DFT results

We ran r2SCAN on an O vacancy in the interfacial region of orthorhombic HfO2(100) on amorphous SiO2 (4.5 Å into orthorhombic HfO2 from interface 1, site bonded to 3 Hf) (remark: one site in one model; a nearby site is lower; a lower state of another sort isn't counted; the same calculation in HSE06 missed its lab check) and found that its disproportionation energy U_eff for 2 D^q → D^(q+1) + D^(q−1), q = +1 is 0.49 eV.